Simulation summary

formula & space group & theory & remark & onset of direct absorption at 1 per μm [eV] & theoretical onset above band gap [eV] & onset of direct absorption at 10 per μm [eV] & direct absorption at 589 nm [per μm] & efficiency of an ideal solar cell 0.5 μm thick by direct absorption [%] \\
\hline
AcHAt2 & R3m & r²SCAN+rVV10 shifted to the HSE06 gap & - & 4.06 & 0.18 & 4.18 & 0.00 & 0.0 \\
Cs$_4$AuBrF$_2$ & I4/mmm, No. 139 & r²SCAN+rVV10 shifted to the HSE06 gap & - & 3.56 & 0.02 & 3.87 & 0.00 & 1.0 \\
LiPbPuO$_5$ & C2/c, No. 15 & r²SCAN shifted to the HSE06 gap & - & 2.88 & 0.05 & 3.25 & 0.00 & 5.9 \\
NaUIBr$_4$ & C2/m, No. 12 & r²SCAN+U shifted to the HSE06 gap & - & 3.16 & 0.25 & 4.53 & 0.00 & 2.8 \\
Pr$_2$MgPtO$_6$ & P2$_1$/c, No. 14 & r²SCAN shifted to the HSE06 gap & 4f levels left out & 4.17 & 0.28 & 4.48 & 0.00 & 0.0 \\
LiFeW2O8 & C2/c & r²SCAN+U shifted to the HSE06 gap & - & 3.77 & 0.04 & 4.05 & 0.00 & 0.4 \\
C$_{14}$H$_{17}$FN$_2$O$_2$S & P2$_1$, No. 4 & r²SCAN+rVV10 shifted to the HSE06 gap & - & 4.32 & 0.07 & 4.41 & 0.00 & 0.0 \\
Rb4LaCe3Se8 & R-3m & r²SCAN+rVV10 shifted to the HSE06 gap & - & 3.12 & 0.13 & 4.92 & 0.00 & 2.5 \\
Rb2PdCl3F & Amm2 & r²SCAN+rVV10 shifted to the HSE06 gap & - & 4.06 & 0.83 & 4.80 & 0.00 & 0.6 \\
MgMn$_2$F$_6$ & P4$_2$/mnm, No. 136 & r²SCAN+U shifted to the HSE06 gap & - & 6.35 & 1.14 & 8.40 & 0.00 & 0.0 \\
CuZn$_2$WO$_6$ & P2$_1$/c, No. 14 & r²SCAN shifted to the HSE06 gap & - & 3.38 & 0.01 & 3.40 & 0.00 & 1.8 \\
KCoRhCl$_6$ & C2, No. 5 & r²SCAN+U+rVV10 shifted to the HSE06 gap & - & 3.57 & 0.14 & 3.65 & 0.00 & 1.0 \\
RbAgMoO4 & P21/m & r²SCAN shifted to the HSE06 gap & - & 4.24 & 0.07 & 4.85 & 0.00 & 0.0 \\
C$_{10}$H$_{10}$Cd$_2$N$_4$O$_{10}$ & P2$_1$/c, No. 14 & r²SCAN+rVV10 shifted to the HSE06 gap & - & 4.47 & 0.05 & 5.06 & 0.00 & 0.0 \\
K$_5$Na$_3$Br$_8$ & R-3m, No. 166 & r²SCAN+rVV10 shifted to the HSE06 gap & - & 5.52 & 0.01 & 6.26 & 0.00 & 0.0 \\
CaTiWO$_6$ & P-31c, No. 163 & r²SCAN shifted to the HSE06 gap & - & 4.97 & 0.07 & 5.06 & 0.00 & 0.0 \\
C$_{10}$H$_{24}$AlN$_3$ & P-1, No. 2 & r²SCAN+rVV10 shifted to the HSE06 gap & - & 6.01 & 0.42 & 6.38 & 0.00 & 0.0 \\
Cs$_2$Cd$_3$Br$_8$ & C2/m, No. 12 & r²SCAN+rVV10 shifted to the HSE06 gap & - & 4.38 & 0.24 & 5.24 & 0.00 & 0.0 \\
KScF4 & C2/m & r²SCAN shifted to the HSE06 gap & - & 9.03 & 0.30 & 9.35 & 0.00 & 0.0 \\
Na$_2$CdTiO$_4$ & I-4, No. 82 & r²SCAN shifted to the HSE06 gap & - & 4.95 & 0.60 & 5.59 & 0.00 & 0.0 \\
MgMoO4 & I41/amd & r²SCAN shifted to the HSE06 gap & - & 5.38 & 0.19 & 5.59 & 0.00 & 0.0 \\
C$_{11}$H$_{10}$N$_2$O$_5$S & P-1, No. 2 & r²SCAN+rVV10 shifted to the HSE06 gap & - & 5.35 & 0.05 & 5.41 & 0.00 & 0.0 \\
NaLiPaBr6 & P-31c & r²SCAN+rVV10 shifted to the HSE06 gap & - & 4.59 & 1.24 & 5.91 & 0.00 & 0.3 \\
titanyl sulfate (TiO(SO$_4$)) & Pnma, No. 62 & r²SCAN shifted to the HSE06 gap & - & 3.72 & 0.02 & 3.77 & 0.00 & 0.5 \\